Pd$_{2}$IrS$_{2}$ (Ibam, orthorhombic) / r²SCAN / mean Bader charge (Pd) 0.21 e / mean Bader charge (Ir) 0.21 e / mean Bader charge (S) -0.32 e